| crystal | space group | system | functional | remark | result |
|---|---|---|---|---|---|
| monoclinic Ga<sub>2</sub>O<sub>3</sub> | - | complex of carbon on the oxygen site and fluorine on the oxygen site, most stable configuration of each charge state | hybrid DFT (HSE06) | its two charges lie on unlike sites or axes; not checked against measurements | transition level above valence band (+1/-1) 3.14 eV; pressure coefficient of the transition level's height above the valence band (+1/-1) 15 meV/GPa; pressure coefficient of the transition level's depth below the conduction band (+1/-1) 31 meV/GPa |
| zinc blende BP | - | sodium on the boron site | hybrid DFT (HSE06) | a charge may not be stable | transition level above valence band (+2/+1) 0.05 eV; transition level below conduction band (+2/+1) 1.91 eV; transition level above valence band (-1/-2) 1.78 eV; transition level below conduction band (-1/-2) 0.18 eV |
| wurtzite CdSe | - | lithium on the cadmium site | DD-RSH-CAM | spin-orbit coupling matters here, and is left out; this method missed its lab check | transition level above valence band (+1/-1) 0.38 eV; transition level below conduction band (+1/-1) 1.72 eV |
| an extra Zn atom in hydrogenated amorphous silicon carbonitride (SiCN:H) with 21% H | - | mean over cells' lowest sites | r²SCAN+rVV10 on r²SCAN geometries | not checked against measurements; the glass is a bond-switching model; the guest binds to a flaw of the glass in some cells | transition level above valence band (+2/0) 0.55 eV |
| ferroelectric NbLiO<sub>3</sub> | - | nitrogen interstitial | G0W0@r²SCAN + r²SCAN relaxation energies | a lower state may be missing; the host's gap is unsure; not converged with the cell's size; not checked against measurements | transition level above valence band (0/-1) 3.32 eV |
| 4H-SiC | P6<sub>3</sub>mc | rhenium on the silicon site, lattice site of multiplicity 2 and Wyckoff letter b, bonded to 4 C, bond lengths averaging 1.89 Å | G0W0@r²SCAN + r²SCAN relaxation energies | spin-orbit coupling matters here, and is left out; less sure for a partly filled d or f shell; the host's gap may be too narrow; not converged with the cell's size; not checked against measurements | transition level above valence band (0/-1) 2.85 eV |
| freestanding GaSe monolayer with one Se atom replaced by O<sub>2</sub> | - | - | r²SCAN+rVV10 + spin-orbit coupling | depends on the cell's size; such values missed their lab check | transition level above valence band (0/-1) 2.61 eV; transition level below conduction band (0/-1) -0.04 eV; transition level relative to the vacuum level (0/-1) -3.45 eV; transition level above valence band (-1/-2) 3.09 eV; transition level below conduction band (-1/-2) -0.52 eV; transition level relative to the vacuum level (-1/-2) -2.97 eV |
| Ti_Hf defect in a free-standing 1T-HfS<sub>2</sub> monolayer | - | - | hybrid DFT (HSE06) | such values missed their lab check | transition level above valence band (0/-1) 1.67 eV; transition level below conduction band (0/-1) 0.51 eV; transition level relative to the vacuum level (0/-1) -5.39 eV; transition level above valence band (-1/-2) 2.71 eV; transition level below conduction band (-1/-2) -0.53 eV; transition level relative to the vacuum level (-1/-2) -4.34 eV |
| A-La<sub>2</sub>O<sub>3</sub> | - | complex of aluminum on the lanthanum site and a hydrogen interstitial, most stable configuration of each charge state | DFT (r2SCAN) | not checked against measurements | transition level above valence band (+1/-1) 2.82 eV; pressure coefficient of the transition level's height above the valence band (+1/-1) -3 meV/GPa; pressure coefficient of the transition level's depth below the conduction band (+1/-1) 5 meV/GPa |
| α-Si<sub>3</sub>N<sub>4</sub> | - | carbon on the silicon site, at the 6c position, 4 × N at ⟨d⟩ = 1.74 Å | DD-RSH-CAM | - | transition level above valence band (0/-1) 4.94 eV; transition level below conduction band (0/-1) 2.31 eV; transition level above valence band (-1/-2) 5.51 eV; transition level below conduction band (-1/-2) 1.74 eV |
| Se on W's site in free-standing monolayer 2H-WSe2 | - | - | rev-vdW-DF2 | an unsure charge correction; such values missed their lab check | transition level above valence band (-1/-2) 2.10 eV; transition level below conduction band (-1/-2) -0.50 eV; transition level relative to the vacuum level (-1/-2) -3.21 eV |
| free-standing SnO monolayer with C at the O site | - | - | r²SCAN+rVV10 | such values missed their lab check | transition level above valence band (+2/+1) 0.24 eV; transition level below conduction band (+2/+1) 3.18 eV; transition level relative to the vacuum level (+2/+1) -5.61 eV; transition level above valence band (+1/0) 0.76 eV; transition level below conduction band (+1/0) 2.66 eV; transition level relative to the vacuum level (+1/0) -5.09 eV |